Computed values

## ordered GaO3Br0.5Cl0.5 [R3m]
r²SCAN results
volume: 16.8 Å3/atom

## La6PAs5 [C2/m]
BEEF-vdW results
electronic density of states near the Fermi level (within about 0.4 eV): 0.137 states/eV per atom

## GeF4 [I-43m], at 3 GPa
mBJ results
calculated E_gap: 9.23 eV

## IrPd2CoGe8 [C2]
PBEsol results
heat of formation: -0.28 eV/atom

## Ni3CuO [Pm-3m]
WC results
volume: 10.3 Å3/atom

## MnK2Cl4Br2 [I4/mmm]
WC results
maximum site-projected spin moment: 2.937 μB

## FePtAl2 [P4/mmm]
HSE06 results
Debye characteristic temperature from elastic data: 460.9 K

## ordered Sr2Si0.5Ge0.5O4 [Cmmm]
PBEsol results
volume: 12.4 Å3/atom

## Ir3Sc4 [R-3m], -0.5% uniaxial strain along [11-20]
HSE06 results
calculated E_gap: 0.00 eV

## HgPb5SeTe5 [P3m1]
WC results
remark: doubtful: it includes the strain energy of another functional's geometry
heat of formation: -0.31 eV/atom

## MoW2NbS8 [Pmm2]
GFN1-xTB (tight binding) results
volume: 17.0 Å3/atom

## Ge3SeTe2 [P-3m1]
GW (G0W0@HSE06) results
calculated lowest direct band-gap energy E_dir: 0.390 eV